Computed values

At the binary-encounter-Bethe (BEB) theory on G0W0 levels//ωB97X-D3(BJ) level, gaseous AlH(nPr) (name: hydrido(propyl)aluminium) (remark: not checked against measurements) shows an electron-impact ionization rate coefficient (Maxwellian electrons, kT = 2 eV) of 7.4e-16 m³/s, an electron-impact ionization rate coefficient (Maxwellian electrons, kT = 3 eV) of 4.4e-15 m³/s, an electron-impact ionization rate coefficient (Maxwellian electrons, kT = 5 eV) of 2.3e-14 m³/s and an electron-impact ionization rate coefficient (Maxwellian electrons, kT = 10 eV) of 1.1e-13 m³/s. At the binary-encounter-Bethe (BEB) theory on Hartree-Fock orbitals with an ωB97M-V threshold level, gaseous Sc(tBu)Cl2 (name: (tert-butyl)dichloroscandium) (remark: not checked against measurements) shows an electron-impact ionization rate coefficient (Maxwellian electrons, kT = 2 eV) of 5e-16 m³/s, an electron-impact ionization rate coefficient (Maxwellian electrons, kT = 3 eV) of 3.9e-15 m³/s, an electron-impact ionization rate coefficient (Maxwellian electrons, kT = 5 eV) of 2.6e-14 m³/s and an electron-impact ionization rate coefficient (Maxwellian electrons, kT = 10 eV) of 1.4e-13 m³/s. At the binary-encounter-Bethe (BEB) theory on G0W0 levels//ωB97X-D3(BJ) level, gaseous SiH2(NMe2) (name: (dimethylamido)dihydridosilicon) (remark: not checked against measurements) shows an electron-impact ionization rate coefficient (Maxwellian electrons, kT = 2 eV) of 6.5e-16 m³/s, an electron-impact ionization rate coefficient (Maxwellian electrons, kT = 3 eV) of 3.9e-15 m³/s, an electron-impact ionization rate coefficient (Maxwellian electrons, kT = 5 eV) of 2.1e-14 m³/s and an electron-impact ionization rate coefficient (Maxwellian electrons, kT = 10 eV) of 9.7e-14 m³/s. According to binary-encounter-Bethe (BEB) theory on G0W0 levels//ωB97X-D3(BJ), gaseous Ti(OMe) (name: methoxotitanium) (remark: not checked against measurements; a ground state's spin is unsure) has an electron-impact ionization rate coefficient (Maxwellian electrons, kT = 2 eV) of 1.6e-15 m³/s, an electron-impact ionization rate coefficient (Maxwellian electrons, kT = 3 eV) of 6.9e-15 m³/s, an electron-impact ionization rate coefficient (Maxwellian electrons, kT = 5 eV) of 2.7e-14 m³/s and an electron-impact ionization rate coefficient (Maxwellian electrons, kT = 10 eV) of 9.6e-14 m³/s. At the binary-encounter-Bethe (BEB) theory on G0W0 levels//ωB97X-D3(BJ) level, gaseous V(SH)3 (name: tris(sulfanyl)vanadium) (remark: not checked against measurements) shows an electron-impact ionization rate coefficient (Maxwellian electrons, kT = 2 eV) of 6.5e-16 m³/s, an electron-impact ionization rate coefficient (Maxwellian electrons, kT = 3 eV) of 4.9e-15 m³/s, an electron-impact ionization rate coefficient (Maxwellian electrons, kT = 5 eV) of 2.9e-14 m³/s and an electron-impact ionization rate coefficient (Maxwellian electrons, kT = 10 eV) of 1.3e-13 m³/s. According to binary-encounter-Bethe (BEB) theory on G0W0 levels//ωB97X-D3(BJ), gaseous MoO2HCl (name: chlorohydridodioxomolybdenum) (remark: not checked against measurements) has an electron-impact ionization rate coefficient (Maxwellian electrons, kT = 2 eV) of 1.1e-16 m³/s, an electron-impact ionization rate coefficient (Maxwellian electrons, kT = 3 eV) of 1.3e-15 m³/s, an electron-impact ionization rate coefficient (Maxwellian electrons, kT = 5 eV) of 1.1e-14 m³/s and an electron-impact ionization rate coefficient (Maxwellian electrons, kT = 10 eV) of 6.5e-14 m³/s. At the binary-encounter-Bethe (BEB) theory on G0W0 levels//ωB97X-D3(BJ) level, gaseous InMe(NCO) (name: (isocyanato)(methyl)indium) (remark: not checked against measurements) shows an electron-impact ionization rate coefficient (Maxwellian electrons, kT = 2 eV) of 4.1e-16 m³/s, an electron-impact ionization rate coefficient (Maxwellian electrons, kT = 3 eV) of 2.8e-15 m³/s, an electron-impact ionization rate coefficient (Maxwellian electrons, kT = 5 eV) of 1.7e-14 m³/s and an electron-impact ionization rate coefficient (Maxwellian electrons, kT = 10 eV) of 8.4e-14 m³/s. At the binary-encounter-Bethe (BEB) theory on G0W0 levels//ωB97X-D3(BJ) level, gaseous TeS (name: tellurium monosulfide) (remark: not checked against measurements) shows an electron-impact ionization rate coefficient (Maxwellian electrons, kT = 2 eV) of 6.3e-16 m³/s, an electron-impact ionization rate coefficient (Maxwellian electrons, kT = 3 eV) of 4.1e-15 m³/s, an electron-impact ionization rate coefficient (Maxwellian electrons, kT = 5 eV) of 2.2e-14 m³/s and an electron-impact ionization rate coefficient (Maxwellian electrons, kT = 10 eV) of 8.9e-14 m³/s. At the binary-encounter-Bethe (BEB) theory on G0W0 levels//ωB97X-D3(BJ) level, gaseous PdH(hfac) (name: (hexafluoroacetylacetonato)hydridopalladium) (remark: not checked against measurements) shows an electron-impact ionization rate coefficient (Maxwellian electrons, kT = 2 eV) of 3.2e-16 m³/s, an electron-impact ionization rate coefficient (Maxwellian electrons, kT = 3 eV) of 2.9e-15 m³/s, an electron-impact ionization rate coefficient (Maxwellian electrons, kT = 5 eV) of 2.1e-14 m³/s and an electron-impact ionization rate coefficient (Maxwellian electrons, kT = 10 eV) of 1.3e-13 m³/s. At the binary-encounter-Bethe (BEB) theory on G0W0 levels//ωB97X-D3(BJ) level, gaseous NbCl5(AsH3) (name: (arsine)pentachloroniobium) (remark: not checked against measurements) shows an electron-impact ionization rate coefficient (Maxwellian electrons, kT = 2 eV) of 6e-16 m³/s, an electron-impact ionization rate coefficient (Maxwellian electrons, kT = 3 eV) of 5.6e-15 m³/s, an electron-impact ionization rate coefficient (Maxwellian electrons, kT = 5 eV) of 3.9e-14 m³/s and an electron-impact ionization rate coefficient (Maxwellian electrons, kT = 10 eV) of 2e-13 m³/s. According to binary-encounter-Bethe (BEB) theory on G0W0 levels//ωB97X-D3(BJ), gaseous LiCp (name: (cyclopentadienyl)lithium) (remark: not checked against measurements) has an electron-impact ionization rate coefficient (Maxwellian electrons, kT = 2 eV) of 1e-15 m³/s, an electron-impact ionization rate coefficient (Maxwellian electrons, kT = 3 eV) of 5.7e-15 m³/s, an electron-impact ionization rate coefficient (Maxwellian electrons, kT = 5 eV) of 2.8e-14 m³/s and an electron-impact ionization rate coefficient (Maxwellian electrons, kT = 10 eV) of 1.2e-13 m³/s. According to binary-encounter-Bethe (BEB) theory on G0W0 levels//ωB97X-D3(BJ), gaseous BH2 (name: boron dihydride) (remark: not checked against measurements) has an electron-impact ionization rate coefficient (Maxwellian electrons, kT = 2 eV) of 1.5e-16 m³/s, an electron-impact ionization rate coefficient (Maxwellian electrons, kT = 3 eV) of 9.7e-16 m³/s, an electron-impact ionization rate coefficient (Maxwellian electrons, kT = 5 eV) of 5.4e-15 m³/s and an electron-impact ionization rate coefficient (Maxwellian electrons, kT = 10 eV) of 2.5e-14 m³/s.